DFT results

crystal & system & method & remark & binding energy (positive if bound) relative to interstitial F 6.3 Å into the amorphous InGaZnO4 (Fermi level at the VBM of amorphous InGaZnO4) [eV] & binding energy (positive if bound) relative to interstitial F 6.3 Å into the amorphous InGaZnO4 (Fermi level at mid-gap of amorphous InGaZnO4) [eV] \\
\hline
an O vacancy with added F near the interface of amorphous Al2O3 on amorphous InGaZnO4 & 2.4 Å into the amorphous InGaZnO4 from interface 1 & r2SCAN & one site in one model; a nearby site is lower; a lower state of another sort isn't counted; a lower structure may be missing; not checked against measurements & 1.18 & 1.96 \\